According to r2SCAN+rVV10, Pd3Hg5Te (P-4m2) has a density of 12.06 g/cm³, an energy above competing phases of 58 meV/atom, a cohesive energy of 2.33 eV/atom and a states at Fermi level of 0.34 per eV per atom.
According to r2SCAN+rVV10, Hf3P4 (Pm) has a net magnetic moment of 0.00 μB/atom.